DFT results

- OC(O)CC(O)O adsorbed on Ir(100): rev-vdW-DF2 minimum adsorbate–surface O–Ir distance 2.10 angstrom, minimum adsorbate–surface C–Ir distance 2.08 angstrom, longest intra-adsorbate O-C bond length 1.44 angstrom, intra-adsorbate C–C bond length 1.50 angstrom